At the r²SCAN level, ZnO (space group P63mc) doped with 1.2×10²¹ cm⁻³ La (2.78% of the Zn sublattice) (periodic array of neutral dopants, at the undoped r2SCAN lattice) (remark: not checked against measurements) shows a SOC-induced change in EF − E_CBM (undoped host, rigid-band approximation, same electron concentration) of 0.001 eV.
At the GGA-PBEsol level, the B step (close-packed, with a triangular microfacet) on the (111) surface of Cu in Fm-3m (unreconstructed, one layer high, from the vicinal (553) surface with terraces 9.5 Å wide) (remark: such dipoles came out smaller than the few measured ones) shows a step dipole per period along the edge (positive values lower the work function) of 0.141 D.
According to ωB97M-V//ωB97X-D3(BJ), gaseous TiCl2I (name: dichloroiodotitanium) (remark: not checked against measurements; unsure, as CCSD(T) disagrees) has an adiabatic ionization energy of 8.97 eV.
According to HSE06//r²SCAN+rVV10, a rearranged model of amorphous Al2O3 with OH termination in which bromine replaces 3.6 OH groups per square nanometer (1.11 nm² cell) (remark: a rebuilt layer, which a real surface needn't reach; one patch of a glass that a learned potential made) has a valence band maximum of the slab's upper half relative to vacuum of -7.77 eV and a conduction band edge of the slab's upper half on the absolute (vacuum) scale of -2.99 eV.
At the HSE06 on r²SCAN geometries level, a Ga atom (neighbours O at 1.92, 1.92, 1.97 and 1.99 Å; nearest metal Ga at 2.95 Å; 1.7 Å from the defect) with the most spin in its sphere at an O vacancy (charge +1; the missing O was bonded to 3 Ga; nearest metals Ga at 1.7 Å, Ga at 1.9 Å, Ga at 2.0 Å, Ga at 3.1 Å and Ga at 3.4 Å) in amorphous Ga2O3 (remark: not checked against measurements; a learned potential made the glass; this method's Ga and In couplings were 30 to 70% too small in two measured radicals; the isotropic part lacks core polarization; this form is never the stable one in HSE06) shows a ⁶⁹Ga Fermi-contact hyperfine constant of 2041 MHz, a principal ⁶⁹Ga hyperfine coupling constant of smallest magnitude of 1990 MHz, an intermediate-magnitude principal value of the ⁶⁹Ga hyperfine tensor of 1991 MHz and a principal ⁶⁹Ga hyperfine coupling constant of largest magnitude of 2142 MHz.
At the r²SCAN on r²SCAN+rVV10 geometries level, an N atom (bonded to 2 H and N; one of 2 alike) of gaseous hydrazine (N2H4) (isolated molecule) shows a Bader charge on N in the ground state of -0.77 e and an atoms-in-molecules (AIM) charge on N with the core vacancy present and its charge counted of -0.96 e.
At the LAK on r²SCAN geometries level, an H atom (neighbours Ga at 1.65 Å (which has 4 O), Zn at 1.75 Å (3 O); nearest O at 2.80 and 2.82 Å) at an O vacancy holding one H (charge 0; as H on metal; the missing O was bonded to 1 In, 1 Ga and 1 Zn; nearest metals Ga at 1.7 Å, Zn at 1.9 Å, Zn at 2.9 Å, In at 3.1 Å and In at 3.6 Å) in low-density a-InGaZnO4 model with ρ = 5.24 g·cm⁻³ (remark: not checked against measurements; a learned potential made the glass; it may ionize in a larger cell) shows a ¹H isotropic hyperfine coupling constant of 8.5 MHz, a principal value of A(¹H) with the smallest magnitude of 7.7 MHz, a ¹H hyperfine coupling tensor principal component (intermediate in magnitude) of 8.1 MHz and a ¹H hyperfine interaction along the principal axis of strongest coupling of 9.7 MHz.
According to r²SCAN, a Si dangling bond (backed by two Si and one O) with added H near the interface of HfO2/SiO2 on Si(001) (model 2) (0.6 Å into the Si from interface 1, the upper (001) face of Si against SiO2) (remark: one site in one model; a lower structure may be missing; the same calculation in HSE06 missed its lab check) has a hydrogen binding energy (positive when bound, relative to the free atom) for a charge-conserving reaction at q = 0 of 3.66 eV, a binding energy Eb with respect to a free H atom (EF at the Si VBM, Eb > 0 if bound) of 3.66 eV, a dissociation energy to release a free H atom with the Fermi level at midgap of Si (positive if bound) of 3.66 eV and an energy required to remove H as a free atom with EF at the bottom of the Si conduction band of 3.66 eV.
At the a collision-limit estimate on r²SCAN-D4//PBE0-D3(BJ) level, the gas-phase reaction Zn(NMe2)2 → Zn(NMe2) + NMe2 (remark: not checked against measurements) shows a log10(k∞,max/s⁻¹) at 200 °C of -8.9, a log10(k∞,max/s⁻¹) at 300 °C of -3.8 and a log10(k∞,max/s⁻¹) at 400 °C of -0.2.
At the PBEsol on HSE06 geometries level, As on N's site in wurtzite AlN in P63mc (charge +1, spin 1/2, about C3v symmetry, nucleus: Al with 3 N at 1.85 to 1.88 Å and 1 As at 2.27 Å, 2.27 Å from the atom with the most spin, mean of 3 alike) shows a ²⁷Al CQ of 6.28 MHz and a spin-up minus spin-down electron count in the atom's Voronoi cell of 0.014 electrons.
At the r²SCAN+rVV10 level, atomic O adsorbed on fluorinated anatase TiO2(001), with 4.7 terminal F per nm² (coverage 0.78 per nm²) (remark: not checked against measurements; the real surface's reconstruction is left out) shows an E_ads (negative for stable adsorption) of -2.03 eV and an E(adsorbate/surface) − E(surface) − ½E(O2) of 0.80 eV.
According to RPBE+D4, Th impurity at the coincidence-matched Ir(111)/bilayer-graphene heterointerface (one solute atom per 0.83 nm², matched at 13:16 surface cells, rotated by 13.9°, graphene strained by -0.5% and -0.5%) (remark: not checked against measurements; an idealized interface, with no sites tried inside the graphene) has a ΔE_seg for the most stable segregation site, bulk Ir substitutional reference (negative = attractive) of -4.58 eV.
At the r²SCAN with HSE06 band edges level, the N_O defect in ferroelectric NbLiO3 in No. 161 (with the pure elements as reservoirs) (remark: not checked against measurements) shows a defect formation enthalpy with the Fermi energy at midgap of 4.89 eV and a most stable charge state with the Fermi level at midgap of -1 e.
According to LDA, wurtzite Al0.75Sc0.25N carrying Mg on the cation sublattice at 2.08% site occupancy and O on the anion sublattice at 2.08% site occupancy (stress-free, one quasi-random Al35Sc12MgN47O cell) (remark: not checked against measurements) has a lattice constant a of 3.204 Å and a unit-cell parameter c of 4.949 Å.
According to r²SCAN+rVV10, ZrO2 in the tetragonal P42/nmc structure with Ga replacing 6.25% of the cations, charge-balanced by vacancies on 1.56% of the O sites (clamped to the polar phase's (111) plane at -3% biaxial strain, in its own lowest orientation, one quasi-random Zr30Ga2O63 cell) (remark: not checked against measurements; the tetragonal cell is distorted, and is tetragonal only on average) has a shortest pseudocubic lattice parameter of 5.057 Å, an intermediate pseudocubic lattice constant of 5.068 Å and a pseudocubic long-axis length of 5.228 Å.
At the r²SCAN+rVV10 level, the reaction MoO2Br* + H2 → MoHO2* + HBr on methylated a-SiO2 (SiOCH model, 2.8 Si-CH3/nm², 1.4 OH/nm²) after the reaction O-H* + MoO2Br2 → O-MoO2Br* + HBr (1.45 nm² cell) (remark: one patch of a glass that a learned potential made; the slab may have a lower form) shows a Bader atomic charge of the Mo atom taking part in the reaction, at the transition state of 2.51 e and a Bader atomic charge of the Br atom taking part in the reaction, at the transition state of -0.29 e.
At the r²SCAN+rVV10 level, the short-circuited Ru(0001)/Pca2_1-Hf0.5Zr0.5O2(111)/Ru(0001) heterostructure (8 cation planes thick, ordered alloy, hcp Ru strained to fit the film, abrupt single-domain model, polarization counted from cubic fluorite) (remark: this method missed its lab check; includes any change in the interface's bonding) shows a change in electron Schottky barrier height on polarization reversal (P away from minus toward the electrode) of -0.22 eV, an electron barrier change ΔΦn upon switching, scaled to the thick-film limit (polarization away from the electrode minus toward it) of -0.21 eV and an effective electrode screening length (λ_eff) of -0.029 Å.
According to GGA-PBEsol, Ir_4 cluster on monolayer WSe2 (lowest form found, unreacted with the surface) (remark: the same calculation in r2SCAN+rVV10 missed its lab check; rests on an intact structure that is metastable against reacting with the surface) has an energy to split into supported clusters of 2 and 2 atoms of 3.75 eV.
At the r²SCAN+rVV10//rev-vdW-DF2 level, the Langmuir–Hinshelwood step cyclo[C(CHCH2)CHCHCHCH](a) + O(a) → cyclo[C(CHCH)CHCHCHCH](a) + OH(a) over Ru(0001) (remark: the same calculation in rev-vdW-DF2 missed its lab check) shows a transition-state energy relative to the separately adsorbed reactants of 1.76 eV.
According to r²SCAN+rVV10, BCl3 on F-terminated wurtzite ZnO(10-10), 11.9 F per nm² (coverage 0.75 per nm², intact) (remark: the surface is metastable, as it has a lower form; at best metastable, as a reacted form is lower in r2SCAN+rVV10; a bond of the surface opens) has a surface deformation energy of 2.23 eV, an energy cost of distorting the adsorbate from its free geometry to its adsorbed geometry of 1.67 eV, an interaction energy of the deformed adsorbate and surface of -5.02 eV, a ΔEc,nl on adsorption (nonlocal dispersion term) of -0.34 eV, a zero-point energy change upon adsorption (ΔZPE) of 0.04 eV and a highest harmonic wavenumber of the adsorbate of 1007 cm-1.
According to r²SCAN+rVV10, the reaction Co* + 2 HCl(g) + CO(g) → CoCl2(CO)(g) + H2(g) at the added Co atom (originally bonded to 3 Co) on Co(0001) (one adatom) (1.31 nm² cell) (remark: not checked against measurements; another spin state is close in energy) has an overall ΔE per removed atom of -0.73 eV.
At the rev-vdW-DF2//r²SCAN+rVV10 level, Mo(CO)6 adsorbed on NH-functionalized TiN(111) with all sites of the next N plane taken by NH (0.93 nm² cell) (remark: not checked against measurements) shows an adsorption energy for molecular (undissociated) adsorption, negative if favourable of -0.36 eV.
According to PBE0-D3(BJ)//ωB97X-D3(BJ), the gas-phase dissociative ionization e⁻ + Mg(CF3)2 → Mg(CF3)⁺ + CF3 + 2 e⁻ (remark: not checked against measurements) has a thermochemical onset at 0 K of 10.08 eV.
At the r²SCAN level, interstitial Ge in diamond-cubic Ge in Fd-3m (in its lowest form at each charge) shows a relaxation volume in charge state 0 of 24.5 Å³, a biaxial strain coefficient of the defect formation energy ((001) plane, tensile positive), lowest value over all orientations, charge state 0 of -170 meV/%, a (dE_f/dε_∥)_max over orientations, (001) biaxial strain, tension positive, q = 0 of -129 meV/%, a strain derivative of the defect formation energy for uniaxial stress along [110] (tensile strain positive), charge state 0, minimum over defect orientations of -125 meV/% and a strain derivative of the defect formation energy for uniaxial stress along [110] (tensile strain positive), charge state 0, maximum over defect orientations of -42 meV/%.
At the r²SCAN on r²SCAN+rVV10 geometries level, a Pca2_1 HfO2 (100) slab in vacuum (6 cation layers) (polar axis c, with 2 H2O taken up on each face per 25 Å² cell) (remark: not checked against measurements) shows an energy above the monoclinic bulk (space group P21/c), with H2O referenced to the free molecule at 0 K of 35.4 meV per cation and a total energy of the corresponding bulk phase relative to the bulk m-phase (P21/c) of 61.7 meV per cation.
At the PBEsol on r²SCAN+rVV10 geometries level, TiO2 in the anatase structure with 1 O vacancy accompanying 2 O-site N per 16 formula units (lowest arrangement found, stress-free, space group Pm, the ideal anatase cell's axes a ≤ b) (remark: not checked against measurements) shows a mean Ti Born charge Z* parallel to a of 6.29 e, a site-averaged b-axis Born effective charge of titanium of 5.98 e, a mean Born effective charge Z*cc of Ti of 5.63 e, a mean O Born charge Z* parallel to a of -3.41 e, a site-averaged b-axis Born effective charge of oxygen of -2.94 e and a mean Born effective charge Z*cc of O of -2.88 e.
According to rev-vdW-DF2, Ta((CH3)3CN)(NH3) adsorbed on N-terminated ε-TaN(10-11) has a closest Ta(ads)–N(surf) contact of 2.02 Å, a minimum Ta-Ta bond length between adsorbate and surface of 2.79 Å, a closest H(ads)–Ta(surf) contact of 2.22 Å, a closest N(ads)–Ta(surf) contact of 2.25 Å, a r_max(C–C), adsorbate-internal bonds of 1.55 Å and a longest tantalum-nitrogen bond length in the adsorbate of 2.31 Å.
According to r²SCAN+rVV10, the reaction H* + H* → H2(g) (recombinative desorption) at neighbouring atoms of two dimers in one row (Ge-H and Ge-H) on otherwise clean Ge(001)-2×1, with one Sb atom as the first atom's partner in its dimer (2.56 nm² cell) has a TS distance between the two H atoms that become bonded of 0.95 Å, a transition-state interatomic distance of the Ge–H bond broken in the reaction, smaller of two values of 1.92 Å, a transition-state interatomic distance of the Ge–H bond broken in the reaction, larger of two values of 1.93 Å and a lower bound on the imaginary frequency of the transition state of 272 cm-1.
At the r²SCAN level, a Ga atom (bonded to 4 O; 3.74 Å from the defect) (the higher in shift of 2 such) at an O vacancy holding one H (charge +1; as H on metal; the missing O was bonded to 1 In and 2 Zn; nearest metals Zn at 1.8 Å, Zn at 1.9 Å, In at 2.8 Å, Zn at 2.8 Å and Zn at 3.3 Å) in amorphous InGaZnO_x (In/Ga/Zn molar ratio 1/1/2) (remark: not checked against measurements; a learned potential made the glass; without the cell's charged background, about 0.2 eV higher per unit of positive charge; with the core hole its sign may differ) shows an initial-state ΔBE(Ga 1s) vs. the Ga mean in the defect-free film of -0.27 eV and an initial-state contribution to the Ga 1s binding energy shift, referenced to the same atom with no defect present of -0.03 eV.
According to HSE06 on r²SCAN geometries, an O atom (neighbours Zn at 1.99 Å (which has 4 O), In at 2.09 Å (4 O), In at 2.19 Å (5 O), Zn at 2.24 Å (5 O); 2.83 Å from the defect) at an O vacancy (charge +1; the missing O was bonded to 2 In, 1 Ga and 1 Zn; nearest metals Ga at 1.8 Å, In at 2.0 Å, Zn at 2.4 Å, In at 2.7 Å and In at 3.6 Å) in amorphous InGaZnO_x (In/Ga/Zn molar ratio 5/1/6) (remark: not checked against measurements; a learned potential made the glass; this form is never the stable one in HSE06) has a one-third of the trace of the ¹⁷O hyperfine tensor of -27.3 MHz, a ¹⁷O hyperfine coupling Axx (smallest-magnitude principal value) of -17.2 MHz, a ¹⁷O hyperfine coupling Ayy (intermediate-magnitude principal value) of -17.3 MHz and a principal value of A(¹⁷O) with the largest magnitude of -47.3 MHz.
According to RPBE//rev-vdW-DF2, CH2CCH2* dissociation to CH2CCH* + H* at the (211) surface of iridium has an activation energy (Ea) relative to the adsorbed reactant state of 0.85 eV and an apparent activation energy relative to the gas-phase reactant of -1.24 eV.
According to PBE0-D3(BJ) on r²SCAN+rVV10 geometries, the reaction Al-O + HF → Al-F + H-O of one molecule with one Al-O bond in amorphous Zr2Al2O7 (at one 1.75 Å bond picked for a low transition state, with the attacked Al bonded to 4 O, and the leaving O to 2 Al and 1 Zr at angles of 108° and 112° to the bond) (remark: the same calculation in r2SCAN+rVV10 missed its lab check on reaction energies; a learned potential made the glass; other bonds change too; the search is unsure in glasses with a metal; the molecule falls apart with no barrier; the attacked bond doesn't fully break) has a reaction energy relative to the gas-phase molecule and the pristine glass (negative = exothermic) of -1.04 eV.